mTASK predicts that tetragonal Ba<sub>3</sub>In<sub>2</sub>O<sub>5</sub>Se in P4/mmm, #123 has a hole effective mass (harmonic mean over directions) of 1.080 mₑ.